{"compound": "ordered Sc0.5In0.25Al0.25N", "space_group": "R-3m", "system": "(11-20) surface, 4.7 Å film", "method": "DFT (LDA)", "CBM depth below vacuum [eV]": 3.50}
{"compound": "rhodium sulfide Rh2S3", "system": "(0001) thin film, about 8 Å thick, with In for the outermost Rh", "method": "DFT-PBE", "CBM depth below vacuum [eV]": 4.30}
{"compound": "lithium niobate-type ZnGeO3", "system": "(11-20) surface, 5.0 Å film", "method": "PBEsol+D3", "CBM depth below vacuum [eV]": 5.16}
{"compound": "copper niobium oxide CuNbO3", "space_group": "C2/m", "system": "(100) surface, 5.1 Å film", "method": "DFT-PBE", "CBM depth below vacuum [eV]": 4.16}